Simulation summary

[r²SCAN] CdHg4SSe4 (Imm2, #44), neutral Se monovacancy (site 3 of 4), relative to the pure elements, supercell of 30 atoms: formation energy = 1.9 eV
[r²SCAN+SOC] CePdSb2 (P4/nmm, #129), neutral Pd-on-Sb antisite defect (8-fold site), relative to the pure elements, supercell of 32 atoms (remark: doubtful: it includes the strain energy of another functional's geometry): formation energy = 0.4 eV
[LDA] Mn2PAs (Pmn21, #31), neutral As monovacancy, relative to the pure elements, supercell of 32 atoms (remark: doubtful: it includes the strain energy of another functional's geometry): formation energy = 3.1 eV
[r²SCAN] AgZn4In (F-43m), neutral In-on-Zn antisite, 24-atom cell, from the pure elements (remark: doubtful): formation energy = 0.8 eV
[r²SCAN] Sr2FeNiO6 (Fm-3m, #225), neutral O monovacancy, relative to the pure elements, supercell of 40 atoms (remark: doubtful): formation energy = 0.3 eV
[MS-B86bl] tetragonal Heusler FeRh2Sn, neutral Fe monovacancy, relative to the pure elements, supercell of 32 atoms (remark: doubtful: it includes the strain energy of another functional's geometry): formation energy = 0.8 eV
[r²SCAN+D3(BJ)] In3Al2NP4 (Cm, #8), neutral In monovacancy (next to 4 P), relative to the pure elements, supercell of 30 atoms (remark: doubtful: it includes the strain energy of another functional's geometry): formation energy = 4.5 eV
[GGA-PBEsol] TiMo7 (R-3m, #166), neutral Mo-on-Ti antisite defect, 32-atom cell, Ti-rich growth conditions: formation energy = 0.6 eV